First-principles data

Experimentally, NaBrO3 (P213) has a Debye temperature of 217 K (from elastic constants, BrO3 counted as one unit). According to DFT (r2SCAN), cubic NaBrO3 (P213, cubic) has a max. phonon frequency of 844 cm⁻¹, a highest zone-center longitudinal optical phonon frequency of 844 cm⁻¹, an average phonon frequency of 323 cm⁻¹, a first-moment Debye temperature of 620 K, a widest phononic band gap of 317 cm⁻¹ and an E_ZPE of 60.1 meV atom⁻¹.

According to r2SCAN + spin-orbit coupling, valence-band holes in tetragonal SrAu2F12 (P-4m2, tetragonal) has a thermopower at 300 K for a doping level of 1e+18 cm⁻³ of 693 μV/K, a thermopower at 300 K for a doping level of 1e+19 cm⁻³ of 495 μV/K, a thermopower at 300 K for a doping level of 1e+20 cm⁻³ of 301 μV/K and a thermopower at 300 K for a doping level of 1e+21 cm⁻³ of 136 μV/K.

According to HSE06 + spin-orbit coupling, valence-band holes in trigonal BaAl2Ti2O8 (P-3, trigonal) has a thermopower at 300 K for a doping level of 1e+18 cm⁻³ of 782 μV/K, a thermopower at 300 K for a doping level of 1e+19 cm⁻³ of 584 μV/K, a thermopower at 300 K for a doping level of 1e+20 cm⁻³ of 386 μV/K and a thermopower at 300 K for a doping level of 1e+21 cm⁻³ of 194 μV/K.

According to DFT (r2SCAN), PdSeO3 (Pnma) has a √⟨u_a²⟩ of O at 298 K of 0.099 angstrom, a r.m.s. amplitude of vibration of oxygen parallel to the b axis at 298 K of 0.095 angstrom and an rms vibrational amplitude of oxygen in the c direction at 298 K of 0.128 angstrom.

At the r2SCAN+rVV10 level, tetragonal CuIn4AlSe8 (P-42m, tetragonal) shows an rms vibrational amplitude of selenium in the c direction at 298 K of 0.110 angstrom and a u_rms,⊥c(Se, 298 K) of 0.120 angstrom.

At the r2SCAN+rVV10 and r2SCAN level, monoclinic Ge(BF4)2 (C2, monoclinic) shows a maximum TSM electromechanical coupling k² of 19.1 %, a maximum clamped-film piezoelectric constant e31,f of 0.75 C/m² and a maximum piezoelectric energy-harvesting figure of merit (FOM) of 3.7 GPa.

At the DFT (r2SCAN) level, MgP2 (Cmce) (at 600 K) shows a median phonon mean free path for heat conduction of 11 nm, a median group velocity vg of the heat carriers of 3.8 km s⁻¹ and a κ-weighted median phonon relaxation time of 2.9 ps.

At the r2SCAN+U level, BiCoO(AsO4) (P-1) shows an isochoric specific heat capacity (298 K) of 0.361 kJ/(kg K).

At the DFT (r2SCAN) level, hexagonal ZrRhSn (P-62c, hexagonal) shows an rms vibrational amplitude of zirconium in the c direction at 298 K of 0.075 angstrom, a u_rms,⊥c(Zr, 298 K) of 0.079 angstrom, an rms vibrational amplitude of rhodium in the c direction at 298 K of 0.086 angstrom, a u_rms,⊥c(Rh, 298 K) of 0.071 angstrom, an rms vibrational amplitude of tin in the c direction at 298 K of 0.077 angstrom and a u_rms,⊥c(Sn, 298 K) of 0.071 angstrom.

According to r2SCAN+U, orthorhombic MgFeInO4 (Imma, orthorhombic) (at 600 K) has a frequency ω at which the normalized cumulative κL of 100 nm grains reaches 50% of 91 cm⁻¹ and a frequency ω at which the normalized cumulative κL of 100 nm grains reaches 90% of 263 cm⁻¹.

According to r2SCAN+rVV10, trigonal Sr3TeSe2 (P-3m1, trigonal) (at 600 K) has a frequency ω at which the normalized cumulative κL of 100 nm grains reaches 50% of 71 cm⁻¹ and a frequency ω at which the normalized cumulative κL of 100 nm grains reaches 90% of 118 cm⁻¹.

At the DFT (r2SCAN) level, Nd3Sb5O12 (I-43m) shows a square root of the per-axis mean-square displacement (MSD) of Nd at 298 K of 0.080 angstrom, a square root of the per-axis mean-square displacement (MSD) of Sb at 298 K of 0.081 angstrom and a square root of the per-axis mean-square displacement (MSD) of O at 298 K of 0.096 angstrom.